First-principles data

Formula, Case, Functional, Remark, Result
reaction Ru(dmpd)* + H* → Ru* + Hdmpd* on Ru(10-11), "Hdmpd: 2,4-dimethyl-1,3-pentadiene, dmpd: 2,4-dimethylpentadienyl", harmonic transition-state theory on RPBE//rev-vdW-DF2, "close to its periodic image, so may depend on the cell's size; the saddle is only one stage's, and another may be higher; DFT didn't follow the whole path; an earlier saddle may be higher", base-10 logarithm of the per-site forward rate constant in s⁻¹ at 200 °C and unit coverages -3.2; base-10 logarithm of the per-site forward rate constant in s⁻¹ at 300 °C and unit coverages -0.3; base-10 logarithm of the per-site forward rate constant in s⁻¹ at 400 °C and unit coverages 1.7; base-10 logarithm of the per-site reverse rate constant in s⁻¹ at 300 °C and unit coverages 3.2
reaction Mo(N(CH3)2)* + H* → Mo* + HN(CH3)2* on Mo(111), -, harmonic transition-state theory on rev-vdW-DF2, this method missed its lab check on barriers; a lower minimum lies just before the saddle, base-10 logarithm of the per-site forward rate constant in s⁻¹ at 200 °C and unit coverages -3.0; base-10 logarithm of the per-site forward rate constant in s⁻¹ at 300 °C and unit coverages -0.1; base-10 logarithm of the per-site forward rate constant in s⁻¹ at 400 °C and unit coverages 2.0